DFT results

According to DFT-r2SCAN, GdAlC (space group Cmcm) has a net magnetization of 2.34 μB per atom.